Calculated properties

Formula & System & Functional & Remark & Result \\
\hline
gas-phase reaction Si(NHtBu)(OMe)3 → Si(NH2)(OMe)3 + Me2C=CH2 & - & ωB97M-V//PBE0-D3(BJ) & not checked against measurements & reaction enthalpy ΔH_r at T = 298 K 66.9 kJ mol⁻¹; Gibbs free energy of reaction at 298 K and 1 bar 9 kJ mol⁻¹; Gibbs free energy of reaction at 500 K and 1 bar -33 kJ mol⁻¹; Gibbs free energy of reaction at 700 K and 1 bar -74 kJ mol⁻¹ \\
gas-phase reaction PhEt → cyclo[C(CHCH3)CHCHCHCHCH] + H & PhEt: ethylbenzene & rev-vdW-DF2//PBE0-D3(BJ) & not checked against measurements & reaction enthalpy Δ_rH at T = 298 K 354.6 kJ mol⁻¹ \\
gas-phase reaction BiH2(NHtBu) → BiH + tBuNH2 & - & r2SCAN-D4//PBE0-D3(BJ) & not checked against measurements; spin-orbit coupling is treated only roughly & reaction enthalpy ΔH_r at T = 298 K -25.6 kJ mol⁻¹ \\
gas-phase reaction MoO2(acac)2 → MoO2(acac) + acac & acac: acetylacetonate & PBE0-D3(BJ) & not checked against measurements & reaction enthalpy Δ_rH at T = 298 K 296.6 kJ mol⁻¹; reaction entropy ΔS at T = 298 K and p = 1 bar 220 J/(mol K) \\
the gas-phase reaction Si(vinyl)(OMe)3 → SiH(OMe)3 + C2H2 & - & PBE0-D3(BJ) & not checked against measurements & reaction enthalpy ΔH_r at T = 298 K 207.3 kJ mol⁻¹; reaction entropy ΔS_r (298 K, 1 bar) 152 J/(mol K) \\
the gas-phase abstraction RuCl4 + SiCl3 → RuCl3 + SiCl4 & - & PBE0-D3(BJ)//ωB97X-D3(BJ) & the same calculation in ωB97M-V missed its lab check on transition metals' reaction enthalpies; a ground state's spin is unsure & enthalpy change of the reaction at 298 K -208.1 kJ mol⁻¹ \\
gas-phase reaction PbEt4 → PbHEt3 + C2H4 & - & ωB97M-V//PBE0-D3(BJ) & not checked against measurements & reaction enthalpy ΔH_r at T = 298 K 99.0 kJ mol⁻¹; Gibbs free energy of reaction at 298 K and 1 bar 60 kJ mol⁻¹; Gibbs free energy of reaction at 500 K and 1 bar 30 kJ mol⁻¹; Gibbs free energy of reaction at 700 K and 1 bar 1 kJ mol⁻¹ \\
gas-phase reaction V(OMe)4 + NH3 → V(NH2)(OMe)3 + MeOH & - & CCSD(T)//PBE0-D3(BJ) & not checked against measurements & reaction enthalpy ΔH_r at T = 298 K 46.0 kJ mol⁻¹ \\
gas-phase reaction BiH2(SiH3) → BiH + SiH4 & - & CCSD(T)//PBE0-D3(BJ) & not checked against measurements; spin-orbit coupling is treated only roughly & reaction enthalpy ΔH_r at T = 298 K 35.7 kJ mol⁻¹ \\
gas-phase ligand-exchange reaction HfF4 + Zn(C2H5)2 → Hf(C2H5)F3 + Zn(C2H5)F & - & CCSD(T)//ωB97X-D3(BJ) & not checked against measurements & enthalpy change of the reaction at 298 K 106.2 kJ mol⁻¹ \\
the gas-phase reaction NbBr3 → NbBr2 + Br & - & PBE0-D3(BJ) & not checked against measurements & reaction enthalpy Δ_rH at T = 298 K 354.6 kJ mol⁻¹; reaction entropy ΔS at T = 298 K and p = 1 bar 119 J/(mol K) \\
the gas-phase reaction cyclo[C(CH2)CHCHCHCH] → cyclo[C(CH)CHCHCHCH] + H & - & PBE0-D3(BJ) & - & reaction enthalpy Δ_rH at T = 298 K 455.2 kJ mol⁻¹; reaction entropy ΔS at T = 298 K and p = 1 bar 126 J/(mol K) \\
gas-phase reaction HN(CH3)2 → CH3NH + CH3 & - & ωB97M-V//PBE0-D3(BJ) & - & reaction enthalpy Δ_rH at T = 298 K 339.7 kJ mol⁻¹ \\
gas-phase reaction MoCp2 + SiH3OH → MoH(OSiH3)Cp2 & second reactant: a molecular model of a lone silanol, in its smallest model; surface modeled: silica & r2SCAN-D4//ωB97X-D3(BJ) & not checked against measurements & enthalpy change of the reaction at 298 K -124.8 kJ mol⁻¹ \\
protolytic elimination of CH4 from Zn(CH3)2 + CH3OH to form Zn(CH3O)(CH3) in the gas phase & - & CCSD(T)//ωB97X-D3(BJ) & - & enthalpy change of the reaction at 298 K -58.3 kJ mol⁻¹ \\
gas-phase reaction BMe2(iPr) → BHMe2 + propene & - & r2SCAN-D4//PBE0-D3(BJ) & not checked against measurements & reaction enthalpy ΔH_r at T = 298 K 123.9 kJ mol⁻¹ \\
the gas-phase silylation TiCl4 + SiH2Cl2 → Ti(SiHCl2)Cl3 + HCl & - & CCSD(T)//ωB97X-D3(BJ) & not checked against measurements & enthalpy change of the reaction at 298 K 157.5 kJ mol⁻¹ \\
gas-phase ligand-exchange reaction Nb(CH3)3Cl2 + BH3 → NbH(CH3)3Cl + BH2Cl & - & r2SCAN-D4//ωB97X-D3(BJ) & not checked against measurements & enthalpy change of the reaction at 298 K 70.2 kJ mol⁻¹ \\
WO2Cl2 + SiH3N(CH3)2 → WO2(N(CH3)2)Cl + SiH3Cl (ligand exchange, gas phase) & - & r2SCAN-D4//ωB97X-D3(BJ) & not checked against measurements & enthalpy change of the reaction at 298 K -32.2 kJ mol⁻¹ \\
the gas-phase silylation Hf(CH3O)4 + SiH4 → Hf(CH3O)3(SiH3) + CH3OH & - & CCSD(T)//ωB97X-D3(BJ) & not checked against measurements & enthalpy change of the reaction at 298 K 159.4 kJ mol⁻¹ \\
gas-phase reaction ReF6 + H2O → ReF5(OH) + HF & - & ωB97M-V//PBE0-D3(BJ) in PySCF & not checked against measurements; spin-orbit coupling is treated only roughly & reaction enthalpy ΔH_r at T = 298 K 1.2 kJ mol⁻¹ \\
gas-phase reaction Ru(hfac)2(CO)2 → Ru(hfac)(CO)2 + hfac & hfac: hexafluoroacetylacetonate & ωB97M-V//PBE0-D3(BJ) & not checked against measurements & reaction enthalpy Δ_rH at T = 298 K 336.8 kJ mol⁻¹ \\
gas-phase reaction CHCF → CHC + F & - & optB88-vdW//PBE0-D3(BJ) & not checked against measurements & reaction enthalpy Δ_rH at T = 298 K 567.4 kJ mol⁻¹ \\
gas-phase reaction Rh(MeCp)(C2H4)2 + H2 → RhH(C2H4)2 + MeCpH & - & r2SCAN-D4//PBE0-D3(BJ) & not checked against measurements & reaction enthalpy ΔH_r at T = 298 K 167.7 kJ mol⁻¹ \\